Q: What does DFT-PBE give for O6PbSnSrTi (R3m) (+1.5% strain along the [0001] axis, no transverse cell relaxation)?
A: The total energy per atom referenced to zero strain is 1.824 meV atom⁻¹ and the uniaxial stress (tension positive) is 3.319 GPa.

Task: estimate the MACE-MPA-0 (machine-learned potential) result for CrO6VW (P-42_1m) (+2.4% equibiaxial strain in (001)).
Answer: total energy per atom referenced to zero strain 11.40 meV atom⁻¹ and direction-averaged in-plane stress σip (positive for tension) 6.622 GPa

Q: What does DFT-PBE give for ordered Mg0.75Zn0.25O (R-3m) (under uniaxial strain of +0.5% in the [11-20] direction)?
A: The total energy per atom referenced to zero strain is 0.193 meV atom⁻¹ and the uniaxial stress (tension positive) is 1.241 GPa.

Task: estimate the MACE-MPA-0+D3(BJ) (machine-learned potential) result for HfPtS4 (P2/m) (+0.8% biaxial strain in the (001) plane).
Answer: total energy per atom referenced to zero strain 0.917 meV atom⁻¹ and direction-averaged in-plane stress σip (positive for tension) 0.911 GPa

Q: What does PBE+D3(BJ) give for ordered HfS0.4Se1.6 (P-3m1) (-1.5% equibiaxial strain in (0001))?
A: The total energy per atom referenced to zero strain is 5.262 meV atom⁻¹ and the direction-averaged in-plane stress σip (positive for tension) is -2.367 GPa.

Task: estimate the DFT-PBEsol result for CdHgTe3Zn (P3m1) (-2.4% equibiaxial strain in (0001)).
Answer: total energy per atom referenced to zero strain 9.308 meV atom⁻¹ and direction-averaged in-plane stress σip (positive for tension) -1.972 GPa

Task: estimate the PET-OMAD-S (machine-learned potential) result for Mo3TaTi2 (Cmmm) (+2% biaxial (001) strain at constant perpendicular cell length).
Answer: total energy per atom referenced to zero strain 14.48 meV atom⁻¹ and direction-averaged in-plane stress σip (positive for tension) 7.136 GPa

Q: What does PET-OMat-S (machine-learned potential) give for IrSi4Ti3 (Pm) (+0.8% equibiaxial strain in (001))?
A: The total energy per atom referenced to zero strain is 1.281 meV atom⁻¹ and the direction-averaged in-plane stress σip (positive for tension) is 1.768 GPa.

Task: estimate the MACE-MPA-0 (machine-learned potential) result for AuTe2Tl (I-4m2) (-1.5% equibiaxial strain in (001)).
Answer: total energy per atom referenced to zero strain 0.338 meV atom⁻¹ and direction-averaged in-plane stress σip (positive for tension) -0.104 GPa

Task: estimate the CHGNet 0.3.0 (machine-learned potential) result for TaNbN2 (C2/m) (-1.6% uniaxial strain along [100]).
Answer: total energy per atom referenced to zero strain 0.563 meV atom⁻¹ and uniaxial stress (tension positive) -1.012 GPa

Task: estimate the EAM (force field) result for CoFeNi (Imm2) (under uniaxial strain of +0.5% in the [010] direction).
Answer: total energy per atom referenced to zero strain 0.074 meV atom⁻¹ and uniaxial stress (tension positive) 0.416 GPa

Task: estimate the PET-OMAD-S (machine-learned potential) result for O5Ta2 (Cmmm) (+1% equibiaxial strain in (100)).
Answer: total energy per atom referenced to zero strain 4.005 meV atom⁻¹ and direction-averaged in-plane stress σip (positive for tension) 4.609 GPa

Q: What does PET-OMAD-S+D3(BJ) (machine-learned potential) give for ordered W0.5Mo0.5Se2 (Pmmn) (under uniaxial strain of -4.5% in the [001] direction)?
A: The total energy per atom referenced to zero strain is 23.97 meV atom⁻¹ and the uniaxial stress (tension positive) is -9.341 GPa.

Task: estimate the PET-MAD-S 1.6 (machine-learned potential) result for kesterite Cu2MgS4Sn (+3% biaxial (001) strain at constant perpendicular cell length).
Answer: total energy per atom referenced to zero strain 15.21 meV atom⁻¹ and direction-averaged in-plane stress σip (positive for tension) 3.707 GPa

Task: estimate the PET-MAD-S 1.6+D3(BJ) (machine-learned potential) result for Cd2Cl6Zn (C2/m) (-0.8% equibiaxial strain in (010)).
Answer: total energy per atom referenced to zero strain 0.477 meV atom⁻¹ and direction-averaged in-plane stress σip (positive for tension) -0.412 GPa

Task: estimate the PET-OMAD-S (machine-learned potential) result for MnP-type GePt (Pnma) (strained +3.6% in shear between [001] and [100]).
Answer: total energy per atom referenced to zero strain 4.959 meV atom⁻¹ and shear stress τ 2.769 GPa

Task: estimate the MACE-MPA-0 (machine-learned potential) result for C2TaW (C2/m) (strained +4.5% in shear between [001] and [010]).
Answer: total energy per atom referenced to zero strain 10.10 meV atom⁻¹ and shear stress τ 3.969 GPa

Task: estimate the MACE-MPA-0 (machine-learned potential) result for Ti3VO8 (P-4m2) (+3% uniaxial strain along [001], other dimensions held).
Answer: total energy per atom referenced to zero strain 5.735 meV atom⁻¹ and uniaxial stress (tension positive) 5.123 GPa

Q: What does PBE+D2 give for MoSeTe (P63mc) (+0.5% biaxial strain in the (0001) plane)?
A: The total energy per atom referenced to zero strain is 0.663 meV atom⁻¹ and the direction-averaged in-plane stress σip (positive for tension) is 0.924 GPa.

Task: estimate the DFT-PBE result for ScAl2N3 (Cm) (-1.2% uniaxial strain along [100]).
Answer: total energy per atom referenced to zero strain 1.062 meV atom⁻¹ and uniaxial stress (tension positive) -2.295 GPa

Q: What does EAM (force field) give for Pt3Ta (Pmmn) (-3% equibiaxial strain in (001))?
A: The total energy per atom referenced to zero strain is 17.11 meV atom⁻¹ and the direction-averaged in-plane stress σip (positive for tension) is -5.713 GPa.

Task: estimate the PBE+D3(BJ) result for a sheet of SnSSe (+2.4% biaxial strain in its plane).
Answer: total energy per atom referenced to zero strain 10.66 meV atom⁻¹ and mean in-plane 2D stress (positive = tensile) 1.802 N/m

Task: estimate the CHGNet 0.3.0 (machine-learned potential) result for a two-dimensional (2D) nanosheet of ordered W0.5Mo0.5Te2 (ε_biax = +1.2% in plane).
Answer: total energy per atom referenced to zero strain 2.138 meV atom⁻¹ and mean in-plane 2D stress (positive = tensile) 0.657 N/m

Q: What does SevenNet-0 (machine-learned potential) give for Nb3Si (I-4) (-1.5% equibiaxial strain in (001))?
A: The total energy per atom referenced to zero strain is 5.387 meV atom⁻¹ and the direction-averaged in-plane stress σip (positive for tension) is -3.457 GPa.